At the PBEsol level, TiHfN2O [Cm] (+3.38% shear strain between [100] and [010]) (remark: doubtful: the cells may differ in a second way, such as a distortion that only some of them made, so their differences needn't come from the stated change) shows a m_h* (harmonic average over directions) of 0.862 m_0 and an energy relative to the unstrained structure of 3.470 meV/atom.

According to PBE+D3(BJ), Mo2W2SSe7 [P3m1] (-2.4% biaxial strain in the (0001) plane, other dimensions held) (remark: doubtful) has a m_h* (harmonic average over directions) of 1.315 m_0.

At the PBEsol level, Al3P2As [Imm2] shows a m_h* (harmonic average over directions) of 0.308 m_0, a Hill shear modulus of 43.64 GPa, an E_VRH of 111.2 GPa, a Poisson's ratio (Voigt–Reuss–Hill average) of 0.274 and a hardness (Vickers, empirical estimate) of 6.589 GPa.

At the PBE+D3(BJ) level, Sc2S2Se [P-3m1] shows a m_h* (harmonic average over directions) of 1.172 m_0, a Hill shear modulus of 4.91 GPa, an E_VRH of 13.91 GPa, a C11 of 52.64 GPa and a C12 of 29.05 GPa.

According to r²SCAN, GaAl6P7 [Cm] (-3% biaxial strain in the (010) plane) has a m_h* (harmonic average over directions) of 0.368 m_0, an energy relative to the unstrained structure of 22.42 meV/atom and a direction-averaged in-plane stress σ_ip (positive for tension) of -5.912 GPa.

According to LDA, ferroelectric TaLiO3 (+1% uniaxial strain along [11-20]) (remark: doubtful) has a m_h* (harmonic average over directions) of 2.224 m_0.

According to PBE, Pb5STe4 [I4/mmm] (at 2 GPa) has a m_h* (harmonic average over directions) of 0.124 m_0.

According to RPBE+D3, rock-salt RbF [Fm-3m] (-3% biaxial strain in the (110) plane, other dimensions held) (remark: doubtful) has a m_h* (harmonic average over directions) of 3.455 m_0.